Computed values

formula & symmetry & system & method & remark & result \\
\hline
Ti2CoAl3 & P4mm & (110) surface, 6.1 Å film & PBEsol & - & surface energy per unit area 1.79 J/m^2 \\
MoPb2 & P6_222, no. 180 & - & EAM (force field) & - & atomic volume 25.5 Å³ per atom \\
In6N5P & P3m1, no. 156 & indium-site tin (Sn_In) (site 6 of 6), doped with 16.7% tin & r²SCAN & - & lattice parameter a 3.671 angstrom; unit-cell parameter c 17.79 angstrom; ⟨dNN⟩ (dopant site, 4-fold coordination) 2.177 angstrom; relative change in volume per atom 1.392 % \\
In2SnPb & I-42d, no. 122 & - & PBEsol & doubtful: the cell and its end members may not have kept one structure & ΔE_mix vs. I-4m2 InSn and I-4m2 InPb -2.473 meV atom⁻¹ \\